Computed values

Calculations on a N-on-B antisite next to Be replacing B in hexagonal boron nitride (at the experimental lattice constant, q = +1, point group Cs) with PBEsol yield a shortest N–N bond length at the defect of 1.298 Å and a mean separation of the defect's beryllium atom from 2 neighbouring nitrogen atoms of 1.525 Å. Calculations on N on O's site next to N on O's site in alpha-quartz GeO2 in P3121 (charge +1, C1 symmetry) with r2SCAN yield a N–N bond length at the defect of 1.366 Å and a net spin magnetic moment of 1 μ_B.